DFT results

When tetragonal LaTa2B2C [I4/mmm, No. 139] is calculated with DFT (r2SCAN), the formation enthalpy is -0.2 eV per atom.

We ran DFT (r2SCAN) on Na2AuAs [P41] and found that its mass density is 5.68 g/cc, its energy relative to competing phases is 101 meV/atom and its cohesive energy Ec is 2.60 eV per atom.

We ran GW (G₀W₀@r2SCAN) on tetragonal Rb3CdF5 [P4/mmm, No. 123] (start: r²SCAN) and found that its calculated band gap is 7.6 eV.

When orthorhombic ordered Cs0.5Li0.5F [Pnma, No. 62] is calculated with DFT (r2SCAN), the formation enthalpy is -3.0 eV per atom.

We ran r2SCAN+U, with Eu²⁺ and U = 5 eV on trigonal Eu2HIF2 [P-3m1, No. 164] and found that its energy position of the first unoccupied 4f state from r²SCAN+U is 11.6 eV and its position of the highest occupied 4f level (r2SCAN+U) is 0.9 eV.

When monoclinic SrMgMnSb2 [C2, No. 5] is calculated with DFT (r2SCAN), the formation enthalpy is -0.8 eV per atom.

We ran DFT (r2SCAN) on corundum-type dithallium trioxide and found that its first-step weight loss due to O2 release is 5.3 %.

When hexagonal TaNiSi [P-62m, No. 189] is calculated with DFT (r2SCAN), the formation enthalpy is -0.6 eV per atom.